DFT results

Within r²SCAN, orthorhombic TcP3 [Pnma, no. 62] is found to have a temperature coefficient of the band gap at 300 K of -0.23 meV/K, a zero-point motion correction to the bandgap of -62 meV, a total bandgap shift (zero-point + thermal) at 300 K of -103 meV, an Eg(300 K) − Eg(0 K) of -41 meV and an orientationally averaged clamped-ion permittivity of 18.70.

Within PBEsol with spin–orbit coupling, orthorhombic TaPt3 [Pmmn, no. 59] is found to have a ρa(300 K) of 33 μΩ·cm, a resistivity ρb at T = 300 K of 38 μΩ·cm and a ρ (I ∥ c) at 300 K of 96 μΩ·cm.

orthorhombic CaMg2WN4 [Pmn21, no. 31] (300 K) was studied in r²SCAN, where its phonon frequency below which 50% of the heat is carried for a grain size of 100 nm equals 93 cm-1 and its phonon frequency below which 90% of the heat is carried for a grain size of 100 nm equals 247 cm-1.

Within r²SCAN, Pr2Te4O11 [C2/c] (at 300 K) is found to have a lattice thermal conductivity (κl) along [100] of 2.5 W/mK, a lattice thermal conductivity κl in the b direction of 1.9 W/mK and a lattice thermal conductivity along the c axis of 1.9 W/mK.

Within r2SCAN+rVV10, Ba(NH3)2(BH4)2 [Pnc2] (remark: has imaginary modes; without LO-TO splitting) is found to have a highest Γ-point phonon frequency of 3544 cm-1.

Within r²SCAN, ν-dysprosium borate (300 K) is found to have a single-grain lattice thermal conductivity κl (a axis, 100 nm grain) of 2.7 W/mK, a lattice thermal conductivity along the b axis within a single 100 nm grain of 2.6 W/mK and a lattice thermal conductivity along the c axis within a single 100 nm grain of 2.7 W/mK.

Within r²SCAN, AgAlSiO4 [I-4] is found to have a peak electromechanical coupling k² of the shear thickness mode of 2.9 %, a highest transverse thin-film piezoelectric coefficient e31,f of 0.30 C m⁻² and a largest energy harvesting figure of merit e31,f²/ε of 1.7 GPa.

Within r²SCAN, cubic Cd3BeS4 [P-43m, no. 215] (300 K) is found to have a phonon thermal conductivity of 7.8 W/mK, a lattice thermal conductivity without isotope scattering of 8.1 W/mK, a polycrystalline lattice thermal conductivity (100 nm grain size) of 3.5 W/mK, a lattice thermal diffusivity (D_lat) of 4.7 mm²/s, a CV per unit volume of 1.67 MJ/(m³ K) and a heat-capacity-weighted anharmonic linewidth-to-frequency ratio in percent of 1.4.

monoclinic K2BeO2 [P21/c, no. 14] (300 K) was studied in r²SCAN, where its single-grain lattice thermal conductivity κl (a axis, 100 nm grain) equals 1.2 W/mK, its lattice thermal conductivity along the b axis within a single 100 nm grain equals 0.85 W/mK and its lattice thermal conductivity along the c axis within a single 100 nm grain equals 1.1 W/mK.

N-type conduction in orthorhombic zinc oxysulfate (Zn3O(SO4)2) [Cmcm, no. 63] was studied in HSE06 with spin–orbit coupling, where its peak relaxation-time-normalized power factor at 300 K equals 2.8 ×10¹⁰ W/(m K² s), its peak relaxation-time-normalized power factor at 600 K equals 7.8 ×10¹⁰ W/(m K² s) and its peak relaxation-time-normalized power factor at 900 K equals 14 ×10¹⁰ W/(m K² s).

Within HSE06 with spin–orbit coupling, hole carriers in tetragonal gallium tantalate (GaTaO4) [I41md, no. 109] is found to have a thermopower S with 1e+18 carriers/cm³ at 300 K of 571 μV/K, a thermopower S with 1e+19 carriers/cm³ at 300 K of 374 μV/K, a thermopower S with 1e+20 carriers/cm³ at 300 K of 186 μV/K and a thermopower S with 1e+21 carriers/cm³ at 300 K of 54 μV/K.

Within r²SCAN, Al 2p in chalcopyrite copper aluminum ditelluride (reference: aluminium, in space group 225) is found to have a binding energy with respect to the top of the valence band of 73.75 eV, a core-level shift of 1.05 eV, a core-level binding energy shift due to initial-state effects of 0.59 eV and a final-state contribution to the CLS of 0.46 eV.